Calculated properties

PBE0-D3(BJ)//ωB97X-D3(BJ) gives the gas-phase conversion of B(CH₃)₃ to B(CH₃)₂(NHNH₂) via protonolysis by N₂H₄ with release of CH₄ a Δ_rH(298 K) of -136.0 kJ/mol. LAK on r2SCAN geometries gives a Ga atom (neighbours O at 1.85, 1.86, 1.87 and 1.92 Å; nearest metal Zn at 2.81 Å; 4.06 Å from the defect) at an O vacancy with one H 4.3 Å away (charge 0; as H on metal; the missing O was bonded to 2 In and 2 Zn; the metals nearest to the vacant site are Zn at 1.9 Å, In at 2.1 Å, Zn at 2.2 Å, Zn at 2.6 Å and Zn at 3.2 Å) in amorphous mixed oxide of indium, gallium and zinc in the atomic proportions 1:1:2 (remark: a learned potential made the glass; it may ionize in a larger cell; this form is never the stable one in HSE06) an atomic s spin population ρ_s in the PAW sphere of 0.006 electrons, a p-orbital spin population in the atom's PAW sphere of 0.005 electrons and a d component of the site-projected spin magnetisation (PAW sphere) of 0.001 electrons. LAK ΔSCF on r2SCAN geometries gives an In atom (neighbours O at 2.08, 2.09, 2.10, 2.13 and 2.22 Å; nearest metal Zn at 3.11 Å) in amorphous mixed oxide of indium, gallium and zinc in the atomic proportions 1:3:2 (quenched sample no. 6, free of defects) (remark: not checked against measurements; a learned potential made the glass) a XPS chemical shift ΔE_b of the In 3d level relative to its mean in the defect-free film of 0.01 eV. r2SCAN+rVV10 predicts that a surface W atom (bonded to H and 10 W, and to Si of the adsorbate; level with the adsorbate-free surface's top heavy atom; one of 3 alike) beside intact adsorbed SiH4 on pristine W(110) (at a coverage of 0.88/nm²) (remark: partly dissociated, with a bond stretched by over 18%; at best metastable, as a reacted form is lower) has a W-H bond distance of 1.81 Å, a min. W-W bond distance of 2.72 Å, a max. W-W bond distance of 3.23 Å and a W(surface)-Si(adsorbate) bond distance of 2.51 Å. RPBE gives Al diffusion along the coincidence interface of Cu(111) with Ta-terminated trigonal Ta2N(0001) (coincidence-site match of 13:9 surface cells, θ = 13.9°, Ta₂N strain -1.2%, -1.2%) (remark: the same calculation in r2SCAN missed its lab check; an idealized interface) a relative energy of substitutional Al, referenced to the most stable Al state there of 0.00 eV and an energy of the Al_Cu–V_Cu pair relative to the most stable Al state there of 0.36 eV. HSE06 (relaxed in HSE06) predicts that H interstitial in amorphous Sn-Zn-O (Sn:Zn = 1:2) (structure 2, 154 atoms per cell, E_F = E_C, μ = ½E(H₂)) (remark: a learned potential made the glass; not checked against measurements; corrected for the glass's own relaxation) has a formation energy of the most favorable site in the +1 charge state of -1.20 eV. r2SCAN with semicore states gives an O atom (bonded to 2 Ga and 1 Zn at 1.85 to 1.92 Å) in amorphous Ga-Zn oxide (Ga:Zn = 2:1) (defect-free, quenched sample 8) (remark: such values missed their lab check; a learned potential made the glass) a ¹⁷O NMR quadrupolar coupling parameter C_Q of 5.00 MHz. TASK gives V_N near the a-Al₂O₃/a-Si₃N₄ interface (interface 2, depth 3.1 Å into a-Si₃N₄, 3 silicon neighbors) (remark: one site in one model; a metastable level in HSE06; the glass itself may hold the carrier; the carrier is trapped on other atoms nearby; the same calculation in HSE06 missed its lab check) a (+3/+2) charge transition level above the VBM of amorphous Si₃N₄ of 0.04 eV. r2SCAN+rVV10//rev-vdW-DF2 predicts that adsorbed F atom on the Si-terminated (011) surface of PtSi (cell axes b < a < c) carrying 12.7 preadsorbed Pt per nm² (supercell area of 1.58 nm²) (remark: the same calculation in rev-vdW-DF2 missed its lab check on clean surfaces; the surface itself rearranges; the layer has a lower arrangement that the search missed; the layer is metastable) has a binding energy to the surface (negative if bound) of -4.95 eV. PBEsol on rescaled r2SCAN geometries predicts that the V_Mo–B complex in orthorhombic molybdenum mononitride in Pnma (3 N around B, vacancy creation plus B insertion, α-boron and elemental Mo reservoirs) (remark: not checked against measurements; the defect's cell may have distorted, which slightly raises its energy) has a solution energy without ZPE correction of 1.95 eV. ωB97X-D3(BJ) gives the gas-phase conversion of Sc(CH₃O)₂Cl to Sc(CH₃O)₃ via protonolysis by CH₃OH with release of HCl a newly formed Sc–O bond distance in product 1 of 1.88 Å, a MBO(Sc–O) for the new bond in the first product of 0.87, a q_Sc (Hirshfeld, product 1) of 0.84 e, a length of the new hydrogen–chlorine bond in the second reaction product of 1.28 Å and a BO_Mayer(H–Cl) of the new bond in product 2 of 0.99. HSE06 gives F on O's site in amorphous InGaZnO4 of low density (5.24 g/cm³) (at an O site originally bonded to Zn at 2.00 Å, In at 2.04 Å, In at 2.05 Å) (remark: a learned potential made the glass; not checked against measurements; one site in one model) a Fermi level, counted upwards from the conduction band minimum, at which the ion takes two electrons and parts into a neutral O vacancy and a distant ion (charge +1) of 0.34 eV. HSE06 predicts that wurtzite GaN with 12.5% Zn and 12.5% Ge on the cation sublattice (stress-free, Ga₃₆Zn₆Ge₆N₄₈ SQS supercell, one configuration) (remark: not checked against measurements) has a lattice constant a of 3.189 Å and a c lattice parameter of 5.187 Å. harmonic transition-state theory on rev-vdW-DF2 predicts that the reaction Hf(N(CH3)2)Cp(NH)* + H* → HfCp(NH)* + HN(CH3)2* on Hf/N-terminated HfN(100) (remark: this method missed its lab check on barriers) has a log10 k_b (s⁻¹ per site, unit coverages) at 300 °C of 8.1. r2SCAN + SOC + Boltzmann transport with a constant relaxation time predicts that monoclinic La₃Cd₂As₆ in C2/m (r2SCAN-relaxed structure, b < c < a) (remark: the same calculation in r2SCAN missed its lab check on Hall coefficients for a constant mean free path; the mean Hall coefficient's sign depends on the scattering that is assumed; so anisotropic that a polycrystal's value can lie far from the mean; numerically unsure, as it hardly conducts in one direction) has an ordinary Hall coefficient R_0 in the weak-field limit at 295 K, averaged over directions (negative for electron-like carriers) of 1.75 ×10⁻¹⁰ m³/C. TASK on r2SCAN geometries gives In-site-doped In₂O₃ (Ia-3) with [Sb]/([Sb] + [In]) = 1.56% (4.8×10²⁰ cm⁻³) (ordered neutral dopants, site CN = 6 (O neighbors), undoped-host lattice (r2SCAN), w/o SOC) (remark: not checked against measurements; the Fermi level is uncertain) a Fermi level position above the CBM of 1.085 eV. PW6B95-D3(BJ) on a saddle from the learned potential OrbMol-v2 predicts that the gas-phase oxidative addition Ru(Me-amd)2(CO) + CH4 → RuH(Me-amd)2(CH3)(CO) (Me-amd: N,N'-dimethylacetamidinate) (remark: not checked against measurements; DFT didn't confirm this saddle) has an electronic energy of the transition state for step 1 of 2 on the singlet pathway relative to the separated reactants of 17.7 kJ/mol. PBEsol on HSE06 geometries gives the C–Mg complex (CB–MgB) in cubic boron nitride (charge +1, spin 1/2, about Cs symmetry, nucleus: Mg with 4 N at 1.83 to 1.85 Å, part of the defect, 1.85 Å from the atom with the most spin) (remark: the isotropic part lacks core polarization) an A_iso(²⁵Mg) of 3.12 MHz and a b(²⁵Mg) = (A∥ − a)/2 of -2.65 MHz. r2SCAN+rVV10//rev-vdW-DF2 predicts that the surface reaction IrF₆_ads → IrF₅_ads + F_ads on Ir(211) with 7.3 × 10¹⁴ cm⁻² of preadsorbed O (supercell area of 1.09 nm²) (remark: the same calculation in rev-vdW-DF2 missed its lab check on clean surfaces' barriers; the layer rearranges into a higher form than its reference, and a lower one may exist; any barrier to entering the layer is left out) has an apparent activation energy relative to the gas-phase reactant of -1.37 eV. r2SCAN on r2SCAN+rVV10 geometries predicts that the reaction In-O + H2S → In-SH + H-O of one molecule with one In-O bond in amorphous phase of In₂O₃ (for one 2.36 Å bond chosen for a low-energy transition state, attacked In bonded to 6 O, leaving O bonded to 4 In at 93°, 93° and 134° to that bond) (remark: the same calculation in r2SCAN+rVV10 missed its lab check on reaction energies; a learned potential made the glass; other bonds change too; the search is unsure in glasses with a metal; the molecule falls apart with no barrier) has an energy of the product minus that of the free molecule plus the empty glass of 1.88 eV. HSE06 predicts that a Ti-for-La substitution (TiLa) in hexagonal lanthanum sesquioxide (spin state with total moment 0 μB for defect charge -1 and 1 μB for defect charge -2) (remark: the spin is unsure; a lower electronic state was found; such barriers missed their lab check, and real ones can be far lower) has a classical activation energy for electron capture at charge -1, from the CC diagram of 0.09 eV and a Marcus barrier for electron capture in charge state -1 of 0.09 eV. HSE06 ΔSCF on r2SCAN+rVV10 geometries predicts that a C atom (in C2H5Cl3W; bonded to 2 H, C and W) of the adsorbed product of the step O-WCl4* + BEt3 → O-WEtCl3* + BEt2Cl (earlier: WCl5 binds at O-H and loses Cl as HCl) on (101) surface of α-cristobalite SiO₂ with a single-silanol density of 4.9 nm⁻² (at a coverage of 0.61/nm²) (remark: not checked against measurements; the product may have lower forms) has a core-level C 1s binding-energy shift (relative to C bonded to 3 H and C in gaseous BEt3) of -0.43 eV. ωB97X-D3(BJ) gives gaseous Nb(O)HEt2⁺ (doublet, rearranged, cation of: diethylhydridooxoniobium) a R_Nb–O of 1.659 Å and a minimum interatomic separation between Nb and C of 2.123 Å. HSE06 gives the Pt–S complex (PtSi–SSi) in diamond cubic elemental silicon in Fd3̄m (spin state with total moment 1 μB for defect charge +1 and 2 μB for defect charge 0) (remark: the spin is unsure) a (+/0) thermodynamic transition level above the valence band edge of 0.69 eV and a (+/0) thermodynamic transition level below the conduction band edge of 0.45 eV.